Calculated properties

Within r2SCAN ΔSCF on r2SCAN+rVV10 geometries, a surface Ta atom (bonded to 5 O, and to O of the adsorbate; 1.9 Å below the adsorbate-free surface's top heavy atom) beside intact adsorbed MoO2Cl2 on amorphous Ta2O5 with a surface OH density of 4.7 nm⁻² (coverage 0.79 per nm²) (remark: its lab check passed, but had no case like this; one small patch, and a learned potential made the glass; the surface is metastable, as it has a lower form; its calibration, in a metal, may not carry over; less sure for a transition metal in a compound) is found to have a Ta 4f7/2 core-level binding energy (CLBE, from the surface's pre-adsorption vacuum level, aligned to one measured peak) of 31.06 eV.
A surface Ta atom (bonded to 5 N, and to N of the adsorbate; 0.3 Å below the adsorbate-free surface's top heavy atom) beside intact adsorbed NO on bare cubic TaN(100), distorted (coverage 0.65 per nm²) was studied in r2SCAN ΔSCF on r2SCAN+rVV10 geometries (remark: its lab check passed, but had no case like this; the thin slab distorts; the surface is metastable, as it has a lower form; the slab is probably too thin, so it may be 0.4 eV off; its calibration, in a metal, may not carry over; a bond of the surface opens), where its Ta 4f7/2 core-level binding energy relative to EF (calibrated against one experimental peak) equals 24.22 eV.
Within r2SCAN ΔSCF on r2SCAN+rVV10 geometries, a surface Ta atom (bonded to H and 10 Ta; level with the adsorbate-free surface's top heavy atom; one of 2 alike) beside the adsorbed product of the step BH3 → BH2* + H* on clean Ta(110) surface (coverage 0.81 per nm²) (remark: its lab check passed, but had no case like this; the product may have lower forms) is found to have a Ta 4f7/2 core-level binding energy relative to EF (calibrated against one experimental peak) of 21.89 eV, a tantalum 4f7/2 core-electron binding energy shift (ΔCEBE) from the same level in the substrate of 0.33 eV, a ΔBE_initial(Ta 4f7/2) vs. substrate peak of 0.41 eV and a final-state contribution to the Ta 4f7/2 core-level shift relative to the substrate peak of -0.08 eV.